formula, symmetry, functional, result
Ta3Mn8In, P3m1, r²SCAN, bulk resistivity times mean free path along the axis where the product is largest 50.5 ×10⁻¹⁶ Ω m²
NaMg2AlF8, Cmmm, r²SCAN, closest Al–F contact distance 1.79 angstrom; closest Mg–F contact distance 1.96 angstrom; closest Na–F contact distance 2.10 angstrom
MnCoP6, C2/m, r²SCAN, plasma frequency ω_p 2.06 eV; root-mean-square Fermi velocity 2.83 ×10⁵ m/s; resistivity–mean free path product (ρλ) 37.4 ×10⁻¹⁶ Ω m²; minimum unscreened plasma frequency 1.88 eV; max. plasma freq. 2.20 eV; resistivity–mean free path product along the best axis 31.3 ×10⁻¹⁶ Ω m²
KLi2OsBr8, P-1, r2SCAN+rVV10, conduction-band effective mass 18.00 m₀
CaY, R-3m, r²SCAN, Fermi-level DOS projected onto Ca 3d orbitals (per eV per Ca atom) 0.54; Fermi-level DOS projected onto Y 4d orbitals (per eV per Y atom) 0.85
Nb2Ni3Se8, Pbam, r2SCAN shifted to the HSE06 gap, RI at 589 nm (along a) 3.40; refractive index n_b at 589 nm 3.55; index of refraction for c-polarized light (589 nm) 4.13
Ni6AlAs, P4/mmm, r²SCAN, electric field gradient (EFG) V_zz at aluminum nuclei -0.08 ×10²¹ V/m²; asymmetry parameter of the electric field gradient at Al 0.00; Al quadrupolar coupling constant C_Q (absolute value) 0.278 MHz; frequency of the uppermost Al NQR line 0.084 MHz; electric field gradient (EFG) V_zz at arsenic nuclei 1.90 ×10²¹ V/m²; asymmetry parameter of the electric field gradient at As 0.00
Ti3PdPt2In2Al, Amm2, r²SCAN, maximum spin moment within an atomic sphere 0.56 μB
Zr4CuInC2, P-6m2, r²SCAN, average volume of zirconium atoms by Bader partitioning 14.2 Å3; average volume of copper atoms by Bader partitioning 21.8 Å3; average volume of indium atoms by Bader partitioning 29.1 Å3; average volume of carbon atoms by Bader partitioning 14.8 Å3
Ca2AuIn3, Pmm2, r²SCAN, cell volume per atom 26 A^3/atom
Co2Rh, C2/m, r²SCAN, electric field gradient (EFG) V_zz at rhodium nuclei 1.11 ×10²¹ V/m²; asymmetry parameter of the electric field gradient at Rh 0.30
Cr2Pt5Al, Pbam, r²SCAN, density of states at the Fermi energy including spin-orbit interaction 0.63 per eV per atom; cohesive energy E_c including the spin-orbit interaction 5.10 eV/atom
Y5W2C7, Cmmm, r²SCAN, L* value 71; redness (a*) -3; b* -1; chroma C* 3
BaGa, Pnma, r²SCAN, reflectivity for light of wavelength 450 nm 53 %; reflectivity for light of wavelength 550 nm 52 %; reflectivity for light of wavelength 633 nm 50 %; reflectivity for light of wavelength 650 nm 49 %
La3Rh4Al7, C2/m, r²SCAN, imaginary part of the interband dielectric function at 0.5 eV 68; imaginary part of the interband dielectric function at 0.75 eV 57; imaginary part of the interband dielectric function at 1 eV 43; imaginary part of the interband dielectric function at 1.25 eV 36; imaginary part of the interband dielectric function at 1.5 eV 31; imaginary part of the interband dielectric function at 2 eV 21
FeIr5Al4, P4/mmm, r²SCAN, reflectivity for light of wavelength 450 nm 47 %; reflectivity for light of wavelength 550 nm 45 %; reflectivity for light of wavelength 633 nm 47 %; reflectivity for light of wavelength 650 nm 48 %